Computed values

At the r2SCAN level, the Ti-H pair (Ti on Rh's site and interstitial H) in Rh [Fm-3m] (108-site supercell, 4.27 Å apart, sharing 1 host neighbour, H beside 6 Rh) shows a shortest H-Rh interatomic distance of 1.94 Å.